Compound	Space group	System	Functional	Remark	Result
protonolysis reaction BBrI2(g) + HI(g) → BI3(g) + HBr(g)	-	-	ωB97X-D3(BJ)	-	H-Br distance (new bond in the second product) 1.42 Å; H-Br Mayer bond order (new bond in the second product) 0.99
H-terminated Si0.5Ge0.5(100)-(2×1) (one H per dimer atom)	-	C atom (in C12H15Ru; bonded to H, 2 C and Ru; one of 7 alike) of reacted (benzene)(1,3-cyclohexadiene)ruthenium (turned into C12H15Ru (with H from the slab, on Si)), coverage 0.82 × 10¹⁴ cm⁻²	r2SCAN ΔSCF on r2SCAN+rVV10 geometries	not checked against measurements; one random arrangement of the alloy; other products may be lower	core-level C 1s binding-energy shift (relative to C bonded to H, 2 C and Ru in gaseous Ru(C6H6)(chd), a weighted mean over 10 such atoms) -0.45 eV; initial-state part of the C 1s shift (relative to C bonded to H, 2 C and Ru in gaseous Ru(C6H6)(chd), a weighted mean over 10 such atoms) 1.12 eV; final-state (screening) part of the C 1s shift (relative to C bonded to H, 2 C and Ru in gaseous Ru(C6H6)(chd), a weighted mean over 10 such atoms) -1.57 eV
wurtzite AlN	P63mc	interstitial Al, net spin 0 μB at charge +3 and 1 μB at charge +2, in a metastable form at charge +2	HISS	one charge is never the lowest (negative U)	mass-weighted displacement ΔQ between the charge states (+3/+2) 5.33 amu^½ Å; largest displacement of an atom between the charge states (+3/+2) 0.65 Å
amorphous 3:2:1 indium-gallium-zinc oxide	-	O atom (bonded to 1 In, 2 Ga and 1 Zn at 1.98 to 2.15 Å), pristine structure from quench run 6	r2SCAN	such values missed their lab check; a learned potential made the glass	quadrupole coupling C_Q of ¹⁷O 2.13 MHz; field-gradient asymmetry η 0.74